Calculated properties

compound, symmetry, theory, result
RuCs₂O₂F₄, C2/m, r2SCAN, electron effective mass along b 3.1 m_0; me* at 7° from the ab-plane normal 22 m_0
MoTlRbBr₆, P3̄1c, r2SCAN+U+rVV10, ab-plane effective electron mass 5.3 m_0; effective mass of electrons along the crystallographic c axis 5.4 m_0